* 3C-SiC (#216), V_Si-H_i associate, 3C polytype, charge -1, spin 1, about C3v symmetry, nucleus: Si with 4 C at 1.83 to 1.91 Å, 1.83 Å from the atom with the most spin, mean of 3 alike: r2SCAN on HSE06 geometries Voronoi atomic spin population ρ 0.000 electrons
* diamond cubic Si (#227), Ga_Si-Fe_i associate, charge +1, spin 2, about Cs symmetry, nucleus: Si with 4 Si at 2.36 to 2.40 Å and 1 Fe at 2.89 Å, 2.89 Å from the atom with the most spin, mean of 2 alike: HSE Voronoi atomic spin population ρ 0.004 electrons, s-orbital spin population in the atom's PAW sphere 0.002 electrons, spin-up minus spin-down p occupation in the atom's PAW sphere 0.001 electrons, N_d↑ − N_d↓ in the atom's PAW sphere 0.002 electrons
* β-Si3N4, V_N-H_i associate, charge -3, spin 1/2, on the N site with 3 Si at a mean 1.74 Å, about Cs symmetry, nucleus: Si with 4 N at 1.69 to 1.77 Å, 3.41 Å from the atom with the most spin: r2SCAN on HSE06 geometries Voronoi atomic spin population ρ 0.015 electrons
* polar orthorhombic HfO2 (#29), V_O-V_O associate, charge -1, spin 1/2, on the O site with 4 Hf at a mean 2.18 Å and the O site with 4 Hf at a mean 2.18 Å, about C1 symmetry, nucleus: Hf with 6 O at 2.06 to 2.22 Å, 3.4 Å from the atom with the most spin: HSE (remark: this charge is never the stable one; the electron may be partly the host's own) Voronoi atomic spin population ρ 0.043 electrons, spin-up minus spin-down p occupation in the atom's PAW sphere 0.001 electrons, N_d↑ − N_d↓ in the atom's PAW sphere 0.029 electrons
* α-quartz SiO2 (P3221), Tc on Si's site, charge +2, spin 1/2, about C2 symmetry, nucleus: Si with 4 O at 1.60 to 1.64 Å, 4.39 Å from the atom with the most spin, mean of 2 alike: r2SCAN on HSE06 geometries Voronoi atomic spin population ρ 0.000 electrons